According to PBEsol+DMFT, BaCu2O3 (Cmmm) has a maximum dynamically screened moment of a d shell in the paramagnetic state of 0.785 Bohr magnetons and a maximum instantaneous local moment of a d shell of 0.918 Bohr magnetons.

According to PBEsol+DMFT, TiRu₂Pt (P4/mmm) has a maximum dynamically screened moment of a d shell in the paramagnetic state of 0.156 Bohr magnetons, a maximum instantaneous local moment of a d shell of 1.565 Bohr magnetons and a quasiparticle mass enhancement factor m*/m_b of 1.177.

At the PBEsol+DMFT level, FeCo₂Rh (I4̄m2) shows a maximum dynamically screened moment of a d shell in the paramagnetic state of 1.801 Bohr magnetons and a maximum instantaneous local moment of a d shell of 2.401 Bohr magnetons.

According to PBEsol+DMFT, Y7Ni2TeSe (Imm2) (-1% uniaxial strain along [001]) has a maximum dynamically screened moment of a d shell in the paramagnetic state of 0.032 Bohr magnetons, a maximum instantaneous local moment of a d shell of 1.035 Bohr magnetons and a quasiparticle mass enhancement factor m*/m_b of 1.032.

According to PBEsol+DMFT, FeCo₂Cd (P4/mmm) has a maximum dynamically screened moment of a d shell in the paramagnetic state of 2.451 Bohr magnetons and a maximum instantaneous local moment of a d shell of 2.668 Bohr magnetons.

According to PBEsol+DMFT, V₂Sn₃Se₁₀ (P3̄m1) (under 8 GPa) has a maximum dynamically screened moment of a d shell in the paramagnetic state of 1.131 Bohr magnetons, a maximum instantaneous local moment of a d shell of 2.068 Bohr magnetons and a quasiparticle mass enhancement factor m*/m_b of 1.901.

According to PBEsol+DMFT, CaCuFeGe₂ (I4̄m2) (remark: not the ground state) has a maximum dynamically screened moment of a d shell in the paramagnetic state of 1.407 Bohr magnetons, a maximum instantaneous local moment of a d shell of 2.105 Bohr magnetons and a quasiparticle mass enhancement factor m*/m_b of 2.793.

At the PBEsol+DMFT level, VNi (P4/mmm) (-1% uniaxial strain along [001]) shows a maximum dynamically screened moment of a d shell in the paramagnetic state of 0.278 Bohr magnetons, a maximum instantaneous local moment of a d shell of 1.911 Bohr magnetons and a quasiparticle mass enhancement factor m*/m_b of 1.400.